compound & symmetry & system & theory & ħω_min of the three I normal modes (frozen host) [meV] & intermediate ħω of the three localized I modes in a rigid host lattice [meV] & energy of the highest of the three local vibrational modes of I in a frozen host lattice [meV] \\
\hline
Mo & #229 & interstitial I (I_i), iodine in its most stable position, adjacent to 9 Mo, with off-site displacement of host Mo & r2SCAN & 19 & 30 & 36 \\